{"compound": "Ge2TiNbO6", "space_group": "R3", "method": "r2SCAN", "remark": "doubtful: it includes the strain energy of another functional's geometry", "E_form [eV/atom]": -2.25}
{"compound": "Cd2Mg3SSe4", "space_group": "R3m", "method": "r2SCAN", "E_form [eV/atom]": -1.20}
{"compound": "AlGaIn2Sb4", "space_group": "No. 82", "method": "HSE06", "E_form [eV/atom]": -0.24}
{"compound": "Cd4MgAgLa", "space_group": "No. 123", "method": "PBEsol", "E_form [eV/atom]": -0.14}
{"compound": "Ta2V5", "space_group": "I4/mmm", "method": "PET-OMAD-S (machine-learned potential)", "E_form [eV/atom]": 0.03}
{"compound": "SnSi9", "space_group": "No. 44", "method": "PBEsol", "E_form [eV/atom]": 0.05}
{"compound": "Al8P7As", "space_group": "No. 216", "method": "PET-MAD-S 1.6+D3(BJ) (machine-learned potential)", "E_form [eV/atom]": -0.70}
{"compound": "TaTiC2", "space_group": "P-6m2", "method": "PBEsol", "E_form [eV/atom]": -0.15}
{"compound": "AgLiPd2Zr2", "space_group": "No. 38", "method": "MACE-MPA-0 (machine-learned potential)", "E_form [eV/atom]": -0.40}
{"compound": "Cd2Si2AsN3", "space_group": "C2", "method": "HSE06", "remark": "doubtful: it includes the strain energy of another functional's geometry", "E_form [eV/atom]": -0.37}
{"compound": "Al6PAs5", "space_group": "P3m1", "method": "PET-MAD-S 1.6+D3(BJ) (machine-learned potential)", "E_form [eV/atom]": -0.60}
{"compound": "Hg2Cd3S4Se", "space_group": "R3m", "method": "mBEEF", "remark": "doubtful: it includes the strain energy of another functional's geometry", "E_form [eV/atom]": -0.51}
{"compound": "Ga2Zn2MgO6", "space_group": "No. 160", "method": "r2SCAN", "E_form [eV/atom]": -2.02}
{"compound": "Pt3Ir", "space_group": "No. 139", "method": "r2SCAN+rVV10", "E_form [eV/atom]": 0.07}
{"compound": "LiRbS", "space_group": "No. 187", "method": "SCAN+rVV10", "E_form [eV/atom]": -1.39}
{"compound": "PtRb2Se2", "space_group": "No. 71", "method": "optB86b-vdW", "remark": "doubtful: it includes the strain energy of another functional's geometry", "E_form [eV/atom]": -0.93}
{"compound": "AuInTe2", "space_group": "P-4m2", "method": "r2SCAN", "E_form [eV/atom]": -0.29}
{"compound": "Mg2RhAl2In", "space_group": "C2/m", "method": "PET-MAD-S 1.6 (machine-learned potential)", "E_form [eV/atom]": -0.36}
{"compound": "HfGe", "space_group": "Fm-3m", "method": "r2SCAN+SOC", "E_form [eV/atom]": -0.69}
{"compound": "PdPbF6", "space_group": "R-3m", "method": "LDA", "remark": "doubtful: it includes the strain energy of another functional's geometry", "E_form [eV/atom]": -1.95}
{"compound": "SnAu4Ag", "space_group": "No. 216", "method": "MACE-MPA-0 (machine-learned potential)", "E_form [eV/atom]": 0.01}
{"compound": "W2CrFe", "space_group": "Fm-3m", "method": "LDA", "E_form [eV/atom]": 0.12}
{"compound": "LiZrMg2", "space_group": "No. 123", "method": "r2SCAN", "E_form [eV/atom]": 0.01}
{"compound": "Ta2Sn2O7", "space_group": "No. 12", "method": "SOGGA11", "remark": "doubtful: it includes the strain energy of another functional's geometry", "E_form [eV/atom]": -1.83}